First-principles data

## La6InGa2 (space group Immm, orthorhombic)
r²SCAN results
Fermi-level DOS projected onto La 5d orbitals (per eV per La atom): 0.96
Fermi-level DOS projected onto La 4f orbitals (per eV per La atom): 0.084
Fermi-level DOS projected onto In 5s orbitals (per eV per In atom): 0.023
Fermi-level DOS projected onto In 5p orbitals (per eV per In atom): 0.37
Fermi-level DOS projected onto Ga 4s orbitals (per eV per Ga atom): 0.013
Fermi-level DOS projected onto Ga 4p orbitals (per eV per Ga atom): 0.40

## KScHBP2O9 (space group P-1, triclinic)
r²SCAN results
dE_g/dP: 55.8 meV/GPa
calculated derivative of the band gap with respect to ln V: -3.02 eV
calculated volume deformation potential of the minimum direct band gap: -3.10 eV
bulk modulus −V(∂P/∂V): 54.1 GPa